Task: estimate the PBEsol+DMFT result for FeTi2Si2 (space group P4/mbm).
Answer: largest lasting moment of a d shell in the paramagnet 0.711 μB, largest instantaneous moment of a d shell 1.809 μB and mass enhancement of the quasiparticles 1.882

Q: What does PBEsol+DMFT give for Mn4Pt5 (space group I4/mmm)?
A: The largest lasting moment of a d shell in the paramagnet is 3.802 μB and the largest instantaneous moment of a d shell is 3.925 μB.

Q: What does PBEsol+DMFT give for orthorhombic MnGeO2 (space group Cmc21)?
A: The largest lasting moment of a d shell in the paramagnet is 4.772 μB and the largest instantaneous moment of a d shell is 4.796 μB.

Task: estimate the PBEsol+DMFT result for tetragonal HfMn2P2 (space group I4/mmm).
Answer: largest lasting moment of a d shell in the paramagnet 0.307 μB, largest instantaneous moment of a d shell 1.826 μB and mass enhancement of the quasiparticles 1.330

Q: What does PBEsol+DMFT give for orthorhombic Co2Ni2SnSi (space group Pmc21)?
A: The largest lasting moment of a d shell in the paramagnet is 0.342 μB, the largest instantaneous moment of a d shell is 1.420 μB and the mass enhancement of the quasiparticles is 1.559.

Q: What does PBEsol+DMFT give for ZrTi4N5 (space group I4/mmm)?
A: The largest lasting moment of a d shell in the paramagnet is 0.117 μB, the largest instantaneous moment of a d shell is 1.446 μB and the mass enhancement of the quasiparticles is 1.187.

Task: estimate the PBEsol+DMFT result for orthorhombic BaSrRhH5 (space group Imm2) (uniaxial [100] strain of -2.4%).
Answer: largest lasting moment of a d shell in the paramagnet 0.000 μB and largest instantaneous moment of a d shell 1.018 μB

Task: estimate the PBEsol+DMFT result for Fe2Co3Sn (space group P-3m1).
Answer: largest lasting moment of a d shell in the paramagnet 2.562 μB and largest instantaneous moment of a d shell 2.781 μB

Q: What does PBEsol+DMFT give for monoclinic MnCl2 (manganese(II) chloride) (space group P21) (lattice fixed to that of CrCl2)?
A: The largest lasting moment of a d shell in the paramagnet is 4.873 μB and the largest instantaneous moment of a d shell is 4.886 μB.

Task: estimate the PBEsol+DMFT result for rhombohedral Fe3Ni5 (space group R-3m) (at p = 5 GPa).
Answer: largest lasting moment of a d shell in the paramagnet 1.943 μB and largest instantaneous moment of a d shell 2.438 μB

Q: What does PBEsol+DMFT give for monoclinic Sr2RuFeO6 (space group C2/m) (uniaxial [100] strain of -0.5%)?
A: The largest lasting moment of a d shell in the paramagnet is 4.596 μB and the largest instantaneous moment of a d shell is 4.635 μB.

Task: estimate the PBEsol+DMFT result for rhombohedral Nb6W (space group R-3).
Answer: largest lasting moment of a d shell in the paramagnet 0.117 μB, largest instantaneous moment of a d shell 1.736 μB and mass enhancement of the quasiparticles 1.100